First-principles data

compound & symmetry & system & theory & remark & E$_{f}$ [eV] \\
\hline
Ta2CN & P-6m2 & neutral N vacancy, 36-atom cell, from the pure elements & PET-OMat-S (machine-learned potential) & - & 4.05 \\
Sc8C3Se3O & R-3m & neutral N interstitial, 30-atom cell, from the pure elements & DFT (LDA) & doubtful: it includes the strain energy of another functional's geometry & -3.84 \\
Cd$_{5}$Zn$_{5}$S$_{8}$Se$_{2}$ & Cm, No. 8 & neutral Va$_{\mathrm{Zn}}$ (site 2 of 5), 40 atoms per supercell, pure elements as reference & SOGGA & doubtful: it includes the strain energy of another functional's geometry & 4.01 \\
intermetallic CaRhCu$_{4}$ & F$\bar{4}$3m, No. 216 & neutral Va$_{\mathrm{Ca}}$, 24 atoms per supercell, pure elements as reference & vdW-DF3-opt1 & doubtful: it includes the strain energy of another functional's geometry & 3.43 \\
CaCo$_{3}$B$_{2}$ (calcium cobalt boride) & P6/mmm, No. 191 & neutral Va$_{\mathrm{B}}$, 36 atoms per supercell, pure elements as reference & DFT-PBEsol & - & 2.09 \\
Br12 Ca2 Hf1 Th1 & Pmm2 & neutral V$_{\mathrm{Br}}$ defect (site 3 of 8), pure-element reservoirs, 32-atom supercell & rVV10 & - & 3.24 \\
TiSnPt$_{2}$S$_{8}$ (titanium tin platinum sulfide) & P2/m, No. 10 & neutral Sn$_{\mathrm{S}}$ (site 4 of 4), 24 atoms per supercell, pure elements as reference & DFT-PBEsol & doubtful: it includes the strain energy of another functional's geometry & 0.93 \\
CdHg4Se3Te2 & Cm & neutral Te vacancy (next to 2 Cd and 2 Hg), 30-atom cell, from the pure elements & MS0 & doubtful: it includes the strain energy of another functional's geometry & 1.64 \\
Mo$_{2}$V$_{2}$S$_{3}$Te$_{5}$ & P3m1, No. 156 & neutral Va$_{\mathrm{Te}}$ (site 5 of 5), 36 atoms per supercell, pure elements as reference & DFT-r2SCAN & doubtful: it includes the strain energy of another functional's geometry & 0.10 \\
Hf$_{2}$NiSi$_{3}$ (hafnium nickel silicide) & Fmmm, No. 69 & neutral Va$_{\mathrm{Ni}}$, 36 atoms per supercell, pure elements as reference & DFT-PBEsol & - & 1.27 \\
In$_{3}$NP$_{2}$ & P3m1, No. 156 & neutral Va$_{\mathrm{N}}$ (site 2 of 2), 36 atoms per supercell, pure elements as reference & mBEEF & doubtful: it includes the strain energy of another functional's geometry & 0.57 \\
intermetallic Pt$_{3}$Cu$_{2}$ & P4/m, No. 83 & neutral Va$_{\mathrm{Pt}}$ (next to 6 Cu and 6 Pt), supercell size: 30 atoms, chemical potential limit: Pt-rich & DFT-r2SCAN & - & 1.30 \\
W$_{4}$STe$_{7}$ & Cm, No. 8 & neutral Va$_{\mathrm{W}}$ (site 2 of 4), 24 atoms per supercell, pure elements as reference & PET-OMAD-S (machine-learned potential) & doubtful: it includes the strain energy of another functional's geometry & 2.22 \\
Sc2Pd2Sn & R-3m & neutral Sn vacancy, 35-atom cell, from the pure elements & DFT-PBEsol & - & 3.51 \\
chromium monosilicide (CrSi) & P4/nmm, No. 129 & neutral Va$_{\mathrm{Si}}$, supercell size: 32 atoms, chemical potential limit: Cr-rich & DFT-r2SCAN & - & 2.07 \\
RuCuAl6 & P2/m & neutral Ru vacancy, 32-atom cell, from the pure elements & DFT-HSE06 & doubtful: it includes the strain energy of another functional's geometry & 2.31 \\
Sc4AgCu2Al & R-3m & neutral Cu-on-Ag antisite, 32-atom cell, from the pure elements & DFT-HSE06 & doubtful: it includes the strain energy of another functional's geometry & -0.08 \\
In5AlSb6 & P-4m2 & neutral Sb vacancy (site 3 of 3), 24-atom cell, from the pure elements & r²SCAN+SOC & doubtful: it includes the strain energy of another functional's geometry & 2.75 \\
intermetallic WIr$_{2}$Rh & Amm2, No. 38 & neutral Va$_{\mathrm{W}}$ (site 1 of 2), 32 atoms per supercell, pure elements as reference & DFT-r2SCAN & - & 2.71 \\
KAsS3 & P21 & neutral As vacancy, 30-atom cell, from the pure elements & DFT-r2SCAN & - & 1.83 \\
Ag12In6Sn & R-3 & neutral In vacancy, 38-atom cell, from the pure elements & r²SCAN+D3(BJ) & - & 0.23 \\
intermetallic HfPt$_{2}$Ag & P4/mmm, No. 123 & neutral Pt$_{\mathrm{Hf}}$, 32 atoms per supercell, pure elements as reference & r²SCAN+rVV10 & doubtful: it includes the strain energy of another functional's geometry & 3.08 \\
BaRh$_{2}$Si$_{9}$ (barium rhodium silicide) & P$\bar{1}$, No. 2 & neutral H$_{\mathrm{i}}$, 48 atoms per supercell, pure elements as reference & DFT (LDA) & doubtful: it includes the strain energy of another functional's geometry & 0.22 \\
Na$_{2}$BeGeAs$_{2}$ & P3m1, No. 156 & neutral Ge$_{\mathrm{i}}$, 54 atoms per supercell, pure elements as reference & PET-OMat-S (machine-learned potential) & - & 1.63 \\
VTaO4 & P2/c & neutral V vacancy, 24-atom cell, from the pure elements & optB88-vdW & doubtful: it includes the strain energy of another functional's geometry & 3.81 \\
In2AlP3 & C2221 & neutral P vacancy (next to 2 Al and 2 In), 24-atom cell, from the pure elements & r²SCAN+D4 & - & 3.56 \\
intermetallic Hf$_{3}$Fe$_{2}$In & P4/mmm, No. 123 & neutral Hf$_{\mathrm{i}}$, 24 atoms per supercell, pure elements as reference & DFT-PBEsol & - & 6.52 \\
Cd$_{4}$HgTe$_{5}$ (cadmium mercury telluride) & I$\bar{4}$m2, No. 119 & neutral Hg$_{\mathrm{Cd}}$ (site 1 of 2), 30 atoms per supercell, pure elements as reference & DFT-r2SCAN & - & 0.76 \\
intermetallic Co$_{2}$PtNi$_{2}$Al$_{3}$ & Cmmm, No. 65 & neutral Ni$_{\mathrm{Pt}}$, 32 atoms per supercell, pure elements as reference & DFT-PBEsol & - & 0.37 \\
intermetallic SrCa$_{3}$Pt & Pm$\bar{3}$m, No. 221 & neutral Sr$_{\mathrm{Ca}}$, 40 atoms per supercell, pure elements as reference & DFT-HSE06 & doubtful: it includes the strain energy of another functional's geometry & 0.17 \\
Ba$_{3}$ScTa$_{2}$O$_{9}$ (barium scandium tantalum oxide) & P$\bar{3}$m1, No. 164 & neutral Ba$_{\mathrm{Ta}}$, 30 atoms per supercell, pure elements as reference & DFT-PBEsol & - & 5.36 \\
Al2AsBi & I-42d & neutral Al vacancy, 32-atom cell, from the pure elements & DFT-PBEsol & - & 2.25 \\